Computed values

[ωB97X-D3(BJ)] transition state of the gas-phase ligand exchange Ni(dmap)2 + AlH3 → NiH(dmap) + AlH2(dmap), singlet path; dmap: 1-dimethylamino-2-propoxide (remark: spin-contaminated): distance between the Al and O atoms of the bond being made = 1.83 Å, Mayer bond order of the forming Al-O bond = 0.67
[ωB97X-D3(BJ)] transition state of the gas-phase ligand exchange Ni(acac)2 + AlH(CH3)2 → NiH(acac) + Al(acac)(CH3)2, triplet path, step 2 of 2; acac: acetylacetonate: Al-O bond distance (bond that forms during the reaction) = 1.82 Å, MBO of the Al–O bond that forms in the reaction = 0.92
[ωB97X-D3(BJ)] the transition state of the gas-phase ligand exchange Pt(acac)2 + Al(CH3)2Cl → Pt(acac)Cl + Al(acac)(CH3)2, singlet path, step 2 of 2; acac: acetylacetonate: Al-O bond distance (bond that forms during the reaction) = 1.85 Å, MBO of the Al–O bond that forms in the reaction = 0.77